{"formula": "HfB2", "sg": "P6/mmm", "case": "Hf migration by the vacancy mechanism, self-diffusion, rich limits set by the pure elements or spontaneous vacancies, ignoring other compounds", "xc": "r2SCAN meta-GGA", "remark": "this method missed its lab check; may not be converged with the cell's size; diffusion in real samples may be far faster", "Q with thermal equilibrium vacancies (Hf-rich limit) [eV]": 11.30, "Q with thermal equilibrium vacancies (B-rich limit) [eV]": 8.09}
{"formula": "scandium trialuminide", "sg": "Pm-3m, no. 221", "case": "sodium diffusion by exchange with a vacancy, Al sublattice, paired with V_Al, rich limits at the elemental references or the onset of spontaneous vacancy formation, other compounds not considered", "xc": "r2SCAN meta-GGA", "remark": "this method missed its lab check; diffusion in real samples may be far faster", "Q with thermal equilibrium vacancies (Al-rich limit) [eV]": 2.58, "Q with thermal equilibrium vacancies (Sc-rich limit) [eV]": 1.93}
{"formula": "titanium trialuminide", "sg": "I4/mmm, no. 139", "case": "zirconium diffusion by exchange with a vacancy, Al sublattice, paired with V_Al, rich limits at the elemental references or the onset of spontaneous vacancy formation, other compounds not considered", "xc": "PBEsol on r2SCAN geometries", "remark": "the same calculation in r2SCAN missed its lab check; an upper bound; diffusion in real samples may be far faster", "Q with thermal equilibrium vacancies (Ti-rich limit) [eV]": 3.02, "Q with thermal equilibrium vacancies (Al-rich limit) [eV]": 3.56}
{"formula": "titanium(III) nitride", "sg": "Fm-3m, no. 225", "case": "silver diffusion by exchange with a vacancy, Ti sublattice, paired with V_Ti, rich limits at the elemental references or the onset of spontaneous vacancy formation, other compounds not considered", "xc": "optB86b-vdW on r2SCAN geometries", "remark": "the same calculation in r2SCAN missed its lab check; diffusion in real samples may be far faster", "Q with thermal equilibrium vacancies (Ti-rich limit) [eV]": 5.85, "Q with thermal equilibrium vacancies (N-rich limit) [eV]": 3.34}
{"formula": "TiC", "sg": "Fm-3m", "case": "Ru migration by the vacancy mechanism, on Ti's site, paired with a vacancy of Ti, rich limits set by the pure elements or spontaneous vacancies, ignoring other compounds", "xc": "PBEsol on r2SCAN geometries", "remark": "the same calculation in r2SCAN missed its lab check; an upper bound; a lower path may be missing; diffusion in real samples may be far faster", "Q with thermal equilibrium vacancies (Ti-rich limit) [eV]": 9.37, "Q with thermal equilibrium vacancies (C-rich limit) [eV]": 8.70}
{"formula": "dititanium nitride", "sg": "P4_2/mnm, no. 136", "case": "lithium diffusion by exchange with a vacancy, Ti sublattice, paired with V_Ti, rich limits at the elemental references or the onset of spontaneous vacancy formation, other compounds not considered", "xc": "optB86b-vdW on r2SCAN geometries", "remark": "the same calculation in r2SCAN missed its lab check; diffusion in real samples may be far faster", "Q with thermal equilibrium vacancies (Ti-rich limit) [eV]": 5.89, "Q with thermal equilibrium vacancies (N-rich limit) [eV]": 3.71}
{"formula": "zirconium(IV) carbide", "sg": "Fm-3m, no. 225", "case": "copper diffusion by exchange with a vacancy, C sublattice, paired with V_C, rich limits at the elemental references or the onset of spontaneous vacancy formation, other compounds not considered", "xc": "RPBE on r2SCAN geometries", "remark": "the same calculation in r2SCAN missed its lab check; diffusion in real samples may be far faster", "Q with thermal equilibrium vacancies (Zr-rich limit) [eV]": 2.69, "Q with thermal equilibrium vacancies (C-rich limit) [eV]": 3.57}
{"formula": "molybdenum hemicarbide", "sg": "Pbcn, no. 60", "case": "copper diffusion by exchange with a vacancy, substituting for Mo, with an Mo vacancy partner, cell setting a < c < b, rich conditions bounded by the elemental phases or by spontaneous vacancy formation, other compounds neglected", "xc": "r2SCAN meta-GGA", "remark": "this method missed its lab check; diffusion in real samples may be far faster", "Q with thermal equilibrium vacancies (Mo-rich limit) [eV]": 5.03, "Q with thermal equilibrium vacancies (C-rich limit) [eV]": 4.78}
{"formula": "elemental rhodium", "sg": "Fm-3m, no. 225", "case": "iridium diffusion by exchange with a vacancy, substituting for Rh, as a complex with a vacant Rh site", "xc": "optB86b-vdW on r2SCAN geometries", "remark": "the same calculation in r2SCAN missed its lab check on differences between solutes", "diffusion activation energy at the equilibrium vacancy concentration [eV]": 4.28, "activation energy for diffusion with a frozen-in vacancy concentration [eV]": 2.23}
{"formula": "tantalum disilicide", "sg": "P6_222, no. 180", "case": "gold diffusion by exchange with a vacancy, Ta sublattice, paired with V_Ta, rich limits at the elemental references or the onset of spontaneous vacancy formation, other compounds not considered", "xc": "PBEsol on r2SCAN geometries", "remark": "the same calculation in r2SCAN missed its lab check; an upper bound; diffusion in real samples may be far faster", "Q with thermal equilibrium vacancies (Ta-rich limit) [eV]": 8.50, "Q with thermal equilibrium vacancies (Si-rich limit) [eV]": 6.75}
{"formula": "V2N", "sg": "P-31m", "case": "W migration by the vacancy mechanism, on V's site, paired with a vacancy of V, rich limits set by the pure elements or spontaneous vacancies, ignoring other compounds", "xc": "PBEsol on r2SCAN geometries", "remark": "the same calculation in r2SCAN missed its lab check; a lower path may be missing; diffusion in real samples may be far faster", "Q with thermal equilibrium vacancies (V-rich limit) [eV]": 6.16, "Q with thermal equilibrium vacancies (N-rich limit) [eV]": 4.47}
{"formula": "RuTi", "sg": "Pm-3m, no. 221", "case": "molybdenum diffusion by exchange with a vacancy, Ti sublattice, paired with V_Ti, rich limits at the elemental references or the onset of spontaneous vacancy formation, other compounds not considered", "xc": "PBEsol on r2SCAN geometries", "remark": "the same calculation in r2SCAN missed its lab check; diffusion in real samples may be far faster", "Q with thermal equilibrium vacancies (Ru-rich limit) [eV]": 5.22, "Q with thermal equilibrium vacancies (Ti-rich limit) [eV]": 6.73}
{"formula": "tungsten silicide", "sg": "I4/mmm, no. 139", "case": "aluminum diffusion by exchange with a vacancy, Si sublattice, paired with V_Si, rich limits at the elemental references or the onset of spontaneous vacancy formation, other compounds not considered", "xc": "RPBE on r2SCAN geometries", "remark": "the same calculation in r2SCAN missed its lab check; may not be converged with the cell's size; diffusion in real samples may be far faster", "Q with thermal equilibrium vacancies (W-rich limit) [eV]": 2.10, "Q with thermal equilibrium vacancies (Si-rich limit) [eV]": 2.56}
{"formula": "Ta2AlC", "sg": "P63/mmc", "case": "Al migration by the vacancy mechanism, self-diffusion", "xc": "PBEsol on r2SCAN geometries", "remark": "the same calculation in r2SCAN missed its lab check; diffusion in real samples may be far faster", "diffusion activation energy at the equilibrium vacancy concentration, bulk Al reference [eV]": 3.69}
{"formula": "titanium disilicide", "sg": "Fddd, no. 70", "case": "hafnium diffusion by exchange with a vacancy, replacing titanium, paired with a vacancy on the Ti sublattice, a shortest and c longest axis, rich limits from elemental solids or vacancy formation energy falling to zero, secondary compounds ignored", "xc": "optB86b-vdW on r2SCAN geometries", "remark": "the same calculation in r2SCAN missed its lab check; an upper bound; diffusion in real samples may be far faster", "Q with thermal equilibrium vacancies (Ti-rich limit) [eV]": 7.73, "Q with thermal equilibrium vacancies (Si-rich limit) [eV]": 6.08}
{"formula": "wolfram", "sg": "Im-3m, no. 229", "case": "molybdenum diffusion by exchange with a vacancy, substituting for W, as a complex with a vacant W site", "xc": "RPBE on r2SCAN geometries", "remark": "the same calculation in r2SCAN missed its lab check on differences between solutes", "diffusion activation energy at the equilibrium vacancy concentration [eV]": 4.88, "activation energy for diffusion with a frozen-in vacancy concentration [eV]": 1.64}
{"formula": "copper", "sg": "Fm-3m, no. 225", "case": "silver diffusion by exchange with a vacancy, substituting for Cu, as a complex with a vacant Cu site", "xc": "PBEsol on r2SCAN geometries", "remark": "the same calculation in r2SCAN missed its lab check on differences between solutes", "diffusion activation energy at the equilibrium vacancy concentration [eV]": 1.93, "activation energy for diffusion with a frozen-in vacancy concentration [eV]": 0.68}
{"formula": "nickel monosilicide", "sg": "Pnma, no. 62", "case": "zinc diffusion by exchange with a vacancy, at a Si lattice site with a paired Si vacancy, cell axes ordered b < a < c, rich limits bounded by the pure elements or by spontaneously forming vacancies, no competing compounds included", "xc": "PBEsol on r2SCAN geometries", "remark": "the same calculation in r2SCAN missed its lab check; diffusion in real samples may be far faster", "Q with thermal equilibrium vacancies (Ni-rich limit) [eV]": 2.33, "Q with thermal equilibrium vacancies (Si-rich limit) [eV]": 3.51}
{"formula": "niobium(III) nitride", "sg": "P-6m2, no. 187", "case": "cobalt diffusion by exchange with a vacancy, Nb sublattice, paired with V_Nb, rich limits at the elemental references or the onset of spontaneous vacancy formation, other compounds not considered", "xc": "optB86b-vdW on r2SCAN geometries", "remark": "the same calculation in r2SCAN missed its lab check; diffusion in real samples may be far faster", "Q with thermal equilibrium vacancies (Nb-rich limit) [eV]": 5.77, "Q with thermal equilibrium vacancies (N-rich limit) [eV]": 3.09}
{"formula": "Ti2CN", "sg": "I4_1/amd, no. 141", "case": "ruthenium diffusion by exchange with a vacancy, ordered alloy, substitutional on the Ti site, paired with a Ti vacancy", "xc": "r2SCAN meta-GGA", "remark": "this method missed its lab check; diffusion in real samples may be far faster", "diffusion activation energy at the equilibrium vacancy concentration, bulk Ti reference [eV]": 9.48}
{"formula": "MoSi2", "sg": "I4/mmm", "case": "Na migration by the vacancy mechanism, on Si's site, paired with a vacancy of Si, rich limits set by the pure elements or spontaneous vacancies, ignoring other compounds", "xc": "optB86b-vdW on r2SCAN geometries", "remark": "the same calculation in r2SCAN missed its lab check; may not be converged with the cell's size; diffusion in real samples may be far faster", "Q with thermal equilibrium vacancies (Mo-rich limit) [eV]": 2.56, "Q with thermal equilibrium vacancies (Si-rich limit) [eV]": 3.25}
{"formula": "Ru", "sg": "P63/mmc", "case": "Mo migration by the vacancy mechanism, on Ru's site, paired with a vacancy of Ru", "xc": "RPBE on r2SCAN geometries", "remark": "the same calculation in r2SCAN missed its lab check on differences between solutes", "diffusion activation energy at the equilibrium vacancy concentration [eV]": 4.77, "activation energy for diffusion with a frozen-in vacancy concentration [eV]": 2.12}
{"formula": "Ti3SiC2", "sg": "P63/mmc", "case": "Al migration by the vacancy mechanism, on Si's site, paired with a vacancy of Si", "xc": "RPBE on r2SCAN geometries", "remark": "the same calculation in r2SCAN missed its lab check; diffusion in real samples may be far faster", "diffusion activation energy at the equilibrium vacancy concentration, bulk Si reference [eV]": 2.97}
{"formula": "zirconium(III) nitride", "sg": "Fm-3m, no. 225", "case": "molybdenum diffusion by exchange with a vacancy, Zr sublattice, paired with V_Zr, rich limits at the elemental references or the onset of spontaneous vacancy formation, other compounds not considered", "xc": "optB86b-vdW on r2SCAN geometries", "remark": "the same calculation in r2SCAN missed its lab check; diffusion in real samples may be far faster", "Q with thermal equilibrium vacancies (Zr-rich limit) [eV]": 6.66, "Q with thermal equilibrium vacancies (N-rich limit) [eV]": 3.84}
{"formula": "ditantalum carbide", "sg": "P-3m1, no. 164", "case": "silicon diffusion by exchange with a vacancy, Ta sublattice, paired with V_Ta, rich limits at the elemental references or the onset of spontaneous vacancy formation, other compounds not considered", "xc": "optB86b-vdW on r2SCAN geometries", "remark": "the same calculation in r2SCAN missed its lab check; diffusion in real samples may be far faster", "Q with thermal equilibrium vacancies (Ta-rich limit) [eV]": 7.99, "Q with thermal equilibrium vacancies (C-rich limit) [eV]": 6.99}
{"formula": "nickel monoaluminide", "sg": "Pm-3m, no. 221", "case": "copper diffusion by exchange with a vacancy, Ni sublattice, paired with V_Ni, rich limits at the elemental references or the onset of spontaneous vacancy formation, other compounds not considered", "xc": "optB86b-vdW on r2SCAN geometries", "remark": "the same calculation in r2SCAN missed its lab check; an upper bound; diffusion in real samples may be far faster", "Q with thermal equilibrium vacancies (Ni-rich limit) [eV]": 3.57, "Q with thermal equilibrium vacancies (Al-rich limit) [eV]": 2.51}
{"formula": "cobalt disilicide", "sg": "Fm-3m, no. 225", "case": "copper diffusion by exchange with a vacancy, Si sublattice, paired with V_Si, rich limits at the elemental references or the onset of spontaneous vacancy formation, other compounds not considered", "xc": "r2SCAN meta-GGA", "remark": "this method missed its lab check; a structure wasn't relaxed in its final electronic state; diffusion in real samples may be far faster", "Q with thermal equilibrium vacancies (Co-rich limit) [eV]": 3.04, "Q with thermal equilibrium vacancies (Si-rich limit) [eV]": 3.66}
{"formula": "copper dialuminide", "sg": "I4/mcm, no. 140", "case": "tungsten diffusion by exchange with a vacancy, Al sublattice, paired with V_Al, rich limits at the elemental references or the onset of spontaneous vacancy formation, other compounds not considered", "xc": "RPBE on r2SCAN geometries", "remark": "the same calculation in r2SCAN missed its lab check; diffusion in real samples may be far faster", "Q with thermal equilibrium vacancies (Cu-rich limit) [eV]": 1.96, "Q with thermal equilibrium vacancies (Al-rich limit) [eV]": 2.18}
{"formula": "elemental tantalum", "sg": "Im-3m, no. 229", "case": "nickel diffusion by exchange with a vacancy, substituting for Ta, as a complex with a vacant Ta site", "xc": "RPBE on r2SCAN geometries", "remark": "the same calculation in r2SCAN missed its lab check on differences between solutes", "diffusion activation energy at the equilibrium vacancy concentration [eV]": 3.85, "activation energy for diffusion with a frozen-in vacancy concentration [eV]": 0.90}
{"formula": "molybdenum monophosphide", "sg": "P-6m2, no. 187", "case": "aluminum diffusion by exchange with a vacancy, Mo sublattice, paired with V_Mo, rich limits at the elemental references or the onset of spontaneous vacancy formation, other compounds not considered", "xc": "optB86b-vdW on r2SCAN geometries", "remark": "the same calculation in r2SCAN missed its lab check; a structure wasn't relaxed in its final electronic state; a saddle isn't fully relaxed; diffusion in real samples may be far faster", "Q with thermal equilibrium vacancies (Mo-rich limit) [eV]": 5.87, "Q with thermal equilibrium vacancies (P-rich limit) [eV]": 4.50}
{"formula": "hafnium(III) nitride", "sg": "Fm-3m, no. 225", "case": "manganese diffusion by exchange with a vacancy, N sublattice, paired with V_N, rich limits at the elemental references or the onset of spontaneous vacancy formation, other compounds not considered", "xc": "optB86b-vdW on r2SCAN geometries", "remark": "the same calculation in r2SCAN missed its lab check; diffusion in real samples may be far faster", "Q with thermal equilibrium vacancies (Hf-rich limit) [eV]": 2.36, "Q with thermal equilibrium vacancies (N-rich limit) [eV]": 4.02}
{"formula": "zirconium", "sg": "P6_3/mmc, no. 194", "case": "silicon diffusion by exchange with a vacancy, substituting for Zr, as a complex with a vacant Zr site", "xc": "PBEsol on r2SCAN geometries", "remark": "the same calculation in r2SCAN missed its lab check on differences between solutes", "diffusion activation energy at the equilibrium vacancy concentration [eV]": 3.36, "activation energy for diffusion with a frozen-in vacancy concentration [eV]": 1.18}